CoSi (P213), I trapped at a vacancy of Co, I next to 6 Co and 7 Si, one Si atom moved from its own site to a site of Co by r²SCAN → partial charge on iodine from Bader analysis -0.03 e, QTAIM atomic basin volume of I 16.5 Å³
a-HfO2 (6.7 OH/nm²), I atom (bonded to Ti; accepting 2 H bonds from O; one of 3 alike) of intact adsorbed TiI4, surface concentration Γ = 0.84 nm⁻² by r2SCAN on r2SCAN+rVV10 geometries (remark: one small patch, and a learned potential made the glass) → ground-state Bader charge of I -0.53 e, Bader atomic charge q(I) in the core-hole final state, hole charge counted 0.07 e, screening electrons gained by the adsorbate with the core hole (Bader count, which overstates charge transfer) 0.15, max–min spread in initial-state I 3d5/2 chemical shifts among like atoms 0.16 eV
SiO2(101) (α-cristobalite, single SiOH: 4.9 nm⁻²), I atom (bonded to Al; accepting an H bond from O; one of 3 alike) of intact adsorbed AlI3, surface concentration Γ = 0.61 nm⁻² by r2SCAN on r2SCAN+rVV10 geometries → ground-state Bader charge of I -0.70 e, Bader atomic charge q(I) in the core-hole final state, hole charge counted 0.06 e, screening electrons gained by the adsorbate with the core hole (Bader count, which overstates charge transfer) 0.09, max–min spread in initial-state I 3d5/2 chemical shifts among like atoms 0.23 eV
intermetallic OsAl (Pm-3m, no. 221), I at a vacancy trap on the Al sublattice, I coordinated by 8 Os and 6 Al by r²SCAN → partial charge on iodine from Bader analysis 0.22 e, QTAIM atomic basin volume of I 15.5 Å³
Ir(111), with a quarter layer of O in fcc hollows (2×2), I atom (bonded to Ti) of intact adsorbed TiI4, coverage 0.98 per nm² by r2SCAN on r2SCAN+rVV10 geometries (remark: at best metastable, as a reacted form is lower; a bond of the surface opens) → ground-state Bader charge of I -0.49 e, Bader atomic charge q(I) in the core-hole final state, hole charge counted 0.03 e, screening electrons gained by the adsorbate with the core hole (Bader count, which overstates charge transfer) 0.85